When the point defect V_{Ti}^0 in MoTiSi4 (P2/c) (24-site supercell) is calculated with LDA, the density of states within about 0.4 eV of the Fermi level is 0.367 states/eV per atom.